Computed values

tetragonal Nb2Ir2InBi (I-42d) by r2SCAN meta-GGA => shear modulus μ 63.9 GPa, Young's modulus 171 GPa, Poisson's coefficient ν 0.33, ρ 12.1 g/cm³, bulk modulus −V(∂P/∂V) 172 GPa, Ranganathan–Ostoja-Starzewski anisotropy index 0.00